Computed values

AlCuCOCl₄ (space group P1̄, no. 2) (+1% [100] uniaxial strain, lateral dimensions fixed) was studied in LDA, where its calculated smallest direct gap equals 3.656 eV.
Cu₂CaSiS₄ (space group I4̄2m, no. 121) was studied in evGW0@r2SCAN (remark: doubtful: the k-mesh, or the interpolation on it, may be too coarse), where its calculated smallest direct gap equals 2.913 eV.
Within GW (G0W0 from HSE06), silver indium ditelluride (space group I4̄2d, no. 122) ((100)-plane biaxial strain: -2.4%) is found to have a calculated smallest direct gap of 1.102 eV. In experiments on unstrained AgInTe2 (I-42d), the smallest direct gap is 1.12 eV (300 K, absorption).
K₃Fr₂Cl₅ (space group C2/m, no. 12) was studied in HSE06, where its calculated smallest direct gap equals 5.712 eV.
rock-salt burnt lime (space group Fm3̄m, no. 225) ((111)-plane biaxial strain: -3%) was studied in TPSS, where its calculated smallest direct gap equals 4.083 eV. As measured, unstrained CaO (NaCl type, Fm-3m) has a smallest direct gap of 6.88 eV (single crystal, 2 K, direct gap at X point).
ZnAg₂SiS₄ (space group Pc, no. 7) ((010) in-plane biaxial strain of +3%, no out-of-plane cell relaxation) was studied in HSE06, where its calculated smallest direct gap equals 2.846 eV, its energy relative to the unstrained cell equals 15.75 meV/atom and its mean in-plane stress, positive in tension equals 3.642 GPa. In the lab, unstrained ZnAg2SiS4 (monoclinic, Pc) shows a band gap of 3.28 eV (direct).
MoBr6 (space group R-3) (at 8 GPa) was studied in B1WC (remark: doubtful), where its calculated smallest direct gap equals 0.362 eV.
Within r2SCAN0, Ba₄AsBiO (space group I4mm, no. 107) (constrained to the Ba₄SbBiO lattice) is found to have a calculated smallest direct gap of 2.110 eV.
Within AK13, Sn₂PbMgTe₄ (space group P2/m, no. 10) ((001)-plane biaxial strain: +4.5%) is found to have a calculated smallest direct gap of 0.895 eV.
ZnMgSe₂ (space group R3m, no. 160) ((0001)-plane biaxial strain: -3.6%) was studied in GLLB-SC, where its calculated smallest direct gap equals 3.059 eV.
Within GAM, AlGaIn₂P₄ (space group P3m1, no. 156) (under 2 GPa pressure) is found to have a calculated smallest direct gap of 1.314 eV.
Within AM05, InAlSi₂O₇ (space group C2, no. 5) is found to have a calculated smallest direct gap of 3.671 eV.
Within r²SCAN, CsRbTe (space group P4/nmm, no. 129) is found to have a calculated smallest direct gap of 2.054 eV.
Ga2Al2P3Sb (space group R3m) (+4.5% shear strain between [0001] and [1-100]) was studied in evGW@r2SCAN, where its calculated smallest direct gap equals 1.352 eV.
lithium iodate (space group P6₃, no. 173) ((0001) in-plane biaxial strain of +1.6%, no out-of-plane cell relaxation) was studied in PBEsol, where its calculated smallest direct gap equals 3.602 eV.
beta-gallium sesquioxide (space group C2/m, no. 12) ((001)-plane biaxial strain: -1.5%) was studied in optB88-vdW, where its calculated smallest direct gap equals 2.407 eV. Experiment gives unstrained Ga2O3 (β, C2/m) a smallest direct gap of 4.9 eV (ARPES).